First-principles data

| compound | symmetry | case | functional | a-axis κ_ph within one 100 nm crystallite [W m⁻¹ K⁻¹] | single-grain lattice thermal conductivity κ_l (b axis, 100 nm grain) [W m⁻¹ K⁻¹] | lattice thermal conductivity along the c axis within a single 100 nm grain [W m⁻¹ K⁻¹] |
|---|---|---|---|---|---|---|
| Cl6 Gd3 N1 | P1̄, #2 | 300 K | r²SCAN | 0.60 | 0.59 | 0.50 |
| Mg2 Mn1 Nb2 O8 | C2/c, #15 | 600 K | r2SCAN+U | 2.0 | 2.3 | 3.0 |
| Al1 Co1 Fe1 O4 | P4₁22, #91 | 300 K | r2SCAN+U | 7.8 | 7.8 | 8.7 |
| Bi2 Ca1 Mn1 O6 | R3, #146 | 300 K | r2SCAN+U | 1.6 | 1.6 | 1.3 |
| Ba1 Be2 N2 | I4/mcm, #140 | 600 K | r²SCAN | 8.2 | 8.2 | 2.1 |
| F2 I2 O6 Sn1 | P2₁, #4 | 300 K | r2SCAN+rVV10 | 3.1 | 0.83 | 2.7 |
| α-niobium oxyphosphate | - | 600 K | r²SCAN | 4.3 | 4.3 | 3.2 |
| Mn1 O4 Sn1 | I4̄m2, #119 | 300 K | r2SCAN+U | 11 | 11 | 5.7 |
| Sr6Te3SeS2 | C2/m | at 600 K | r2SCAN+rVV10 | 1.6 | 1.5 | 1.8 |
| hexagonal antiperovskite Ba₃SbN | - | 300 K | r2SCAN+rVV10 | 0.70 | 0.70 | 2.4 |
| Cr5 Rb1 Se8 | C2/m, #12 | 300 K | r²SCAN | 1.3 | 3.4 | 0.98 |
| iron cobaltite | Imma, #74 | 600 K | r2SCAN+U | 8.2 | 7.7 | 6.9 |